Computed values

| formula | space group | case | theory | remark | E_surf [J/m²] |
|---|---|---|---|---|---|
| MgCdZn2O4 | Pmn21 | (110) surface | DFT (r2SCAN) | - | 1.1 |
| Pb₃La₄ | I4̄3d, No. 220 | (310)-oriented surface | DFT (r2SCAN) | - | 0.9 |
| Al₄Co₂Fe | I4/mmm, No. 139 | (112)-oriented surface | DFT (r2SCAN) | - | 2.2 |
| Al₂Ca₃O₆ | P1, No. 1 | (100)-oriented surface | DFT (r2SCAN) | perhaps lowered by a distortion | 1.2 |